With DFT-LDA, we obtain for Al$_3$P$_2$Sb (No. 119) (biaxially strained by +2% in the (001) plane, cell otherwise fixed) a theoretical minimum vertical band gap of 1.124 eV.